DFT results

| compound | symmetry | case | theory | remark | result |
|---|---|---|---|---|---|
| InCuGa2O4 | P-1, #2 | - | PBEsol | doubtful: it relaxed to a cell whose proportions differ from the given one's by over 8% | density of states within about 0.4 eV of the Fermi level 0.117 states/eV per atom |
| MnNi2Cu | I4/mmm | (100) surface, 5.4 Å film | PBEsol | - | magnetic moment 1.19 μB/atom |
| ScInGaCrO6 | R3, #146 | - | B3PW91 | - | volume 11.0 Å³/atom |
| AgSnF6 | P-1, #2 | neutral point defect V_Sn, 32-atom cell, from the pure elements | HSE06 | doubtful: it includes the strain energy of another functional's geometry | formation energy 10.67 eV |